Formula & Functional & Remark & Result \\
\hline
N-transfer step from adsorbed CH$_{2}$N to the Mo(111) surface, CH$_{2}$N* → CH$_{2}$* + N* & RPBE//rev-vdW-DF2 & - & activation energy from the adsorbed reactant 0.85 eV \\
cyclo[C(CH$_{2}$CH$_{3}$)CH$_{2}$CH$_{2}$CH$_{2}$CH$_{2}$CH]* → cyclo[C(CH$_{2}$CH$_{3}$)CH$_{2}$CH$_{2}$CH$_{2}$CHCH]* + H* on Ru(0001) & r2SCAN+rVV10//rev-vdW-DF2 & the same calculation in rev-vdW-DF2 missed its lab check & activation energy from the adsorbed reactant 0.12 eV; saddle-point energy with respect to the gaseous reactant -1.81 eV \\